Calculated properties

With HSE06, we obtain for the Pd-Cu-Sn compound Pd3Cu3Sn2 (space group Pmmm) a volume of 15.2 Å³ per atom.
With r²SCAN, we obtain for a neutral P vacancy in YbP (space group Fm-3m) (32-atom cell, P-rich) (remark: doubtful) a formation energy of 1.68 eV.
Calculations on Au12Ge (space group Im-3) with SOGGA yield a density of states within about 0.4 eV of the Fermi level of 0.343 states/eV per atom.
Calculations on LaOAt (space group P4/nmm) with rev-vdW-DF2 yield a formation energy of -2.93 eV per atom.
Calculations on the (11-20) facet of Ni-Ag-Al compound NiAgAl3 (space group R3m) (4.2 Å thick layer) with HSE06 yield a calculated band gap of 0.00 eV.
With AM05, we obtain for Hf(Nb) in palmierite-type Ba3Nb2O8 (1-in-4 replacement) a net spin moment of the cell of 1 μB and a largest spin moment on one atom of 0.262 μB.
Calculations on NbWS3Se (space group P3m1) with r2SCAN+rVV10 yield a lattice constant a of 3.286 Å and a lattice constant c of 24.96 Å.
Calculations on Cu2HgSiS3Se (space group Cm) with HSE06 yield a shortest distance between two atoms of 2.145 Å.